DFT-PBE run on hexagonal Mg₂Zn (P6̄2m) finished: density of states within about 0.2 eV of the Fermi level = 0.366 states/eV per atom
LDA+SOC run on BaZn2Sn2, (100) film, about 7 Å thick, with Cs for the outermost Ba finished: density of states within about 0.2 eV of the Fermi level = 0.466 states/eV per atom